Ni3Si (Pm-3m) was studied in DFT (PBEsol) (remark: not checked against measurements), where its spin-summed Fermi surface area equals 11.6 Å⁻², its mean Fermi velocity v_F equals 1.79 ×10⁵ m/s and its N(E_F) equals 0.539 states/(eV atom).

breithauptite (NiSb) (P63/mmc) was studied in DFT (PBEsol) (remark: not checked against measurements), where its spin-summed Fermi surface area equals 31.9 Å⁻², its mean Fermi velocity v_F equals 7.93 ×10⁵ m/s and its N(E_F) equals 0.495 states/(eV atom).

LuNiC2 (Amm2) was studied in r²SCAN + SOC (remark: not checked against measurements; the lattice has imaginary phonons at 295 K in one or more functionals), where its spin-summed Fermi surface area equals 14.5 Å⁻², its mean Fermi velocity v_F equals 4.95 ×10⁵ m/s and its N(E_F) equals 0.221 states/(eV atom).

B2 PdBe was studied in DFT (PBEsol) (remark: not checked against measurements; the lattice has imaginary phonons at 295 K in one or more functionals), where its spin-summed Fermi surface area equals 37.9 Å⁻², its mean Fermi velocity v_F equals 8.34 ×10⁵ m/s and its N(E_F) equals 0.534 states/(eV atom).

Within r²SCAN + SOC, Al1 Ni2 Zr1 (Fm-3m, no. 225) (remark: not checked against measurements; the lattice has imaginary phonons at 295 K in one or more functionals) is found to have a spin-summed Fermi surface area of 31.6 Å⁻², a mean Fermi velocity v_F of 3.96 ×10⁵ m/s and a N(E_F) of 0.767 states/(eV atom).

NiAs-type CuSn was studied in RPBE (remark: not checked against measurements), where its spin-summed Fermi surface area equals 32.9 Å⁻², its mean Fermi velocity v_F equals 11.9 ×10⁵ m/s and its N(E_F) equals 0.354 states/(eV atom).

Within r2SCAN meta-GGA, rock salt TaC (Fm-3m, no. 225) (remark: not checked against measurements) is found to have a spin-summed Fermi surface area of 43.7 Å⁻², a mean Fermi velocity v_F of 10.2 ×10⁵ m/s and a N(E_F) of 0.299 states/(eV atom).

Within r²SCAN + SOC, Cu1 Ga1 Zr1 (P6_3/mmc, no. 194) (remark: not checked against measurements; the lattice has imaginary phonons at 295 K in one or more functionals) is found to have a spin-summed Fermi surface area of 28.1 Å⁻², a mean Fermi velocity v_F of 4.46 ×10⁵ m/s and a N(E_F) of 0.769 states/(eV atom).

Li5 N3 Ni3 (P-62m, no. 189) was studied in r²SCAN + SOC (remark: not checked against measurements), where its spin-summed Fermi surface area equals 26.6 Å⁻², its mean Fermi velocity v_F equals 6.10 ×10⁵ m/s and its N(E_F) equals 0.304 states/(eV atom).

AgAuZn2 (Fm-3m) was studied in TASK (remark: not checked against measurements), where its spin-summed Fermi surface area equals 35.6 Å⁻², its mean Fermi velocity v_F equals 16.0 ×10⁵ m/s and its N(E_F) equals 0.216 states/(eV atom).

Within TASK, orthorhombic Ni2Si (remark: not checked against measurements) is found to have a spin-summed Fermi surface area of 27.0 Å⁻², a mean Fermi velocity v_F of 4.83 ×10⁵ m/s and a N(E_F) of 0.476 states/(eV atom).

CaZn2Al2 (I4/mmm) was studied in HSE06 hybrid DFT (remark: not checked against measurements), where its spin-summed Fermi surface area equals 26.2 Å⁻², its mean Fermi velocity v_F equals 10.8 ×10⁵ m/s and its N(E_F) equals 0.304 states/(eV atom).

Within r2SCAN meta-GGA, B1 LuS (remark: not checked against measurements) is found to have a spin-summed Fermi surface area of 32.7 Å⁻², a mean Fermi velocity v_F of 10.4 ×10⁵ m/s and a N(E_F) of 0.407 states/(eV atom).

Within TASK, Rh1 Zn1 (Pm-3m, no. 221) (remark: not checked against measurements) is found to have a spin-summed Fermi surface area of 41.7 Å⁻², a mean Fermi velocity v_F of 8.37 ×10⁵ m/s and a N(E_F) of 0.436 states/(eV atom).

Mg1 Ru2 Sc3 (P4/mmm, no. 123) was studied in r²SCAN + SOC (remark: not checked against measurements), where its spin-summed Fermi surface area equals 24.6 Å⁻², its mean Fermi velocity v_F equals 5.47 ×10⁵ m/s and its N(E_F) equals 0.580 states/(eV atom).

LuOs2Si2 (I4/mmm) was studied in r2SCAN meta-GGA (remark: not checked against measurements), where its spin-summed Fermi surface area equals 25.8 Å⁻², its mean Fermi velocity v_F equals 5.46 ×10⁵ m/s and its N(E_F) equals 0.516 states/(eV atom).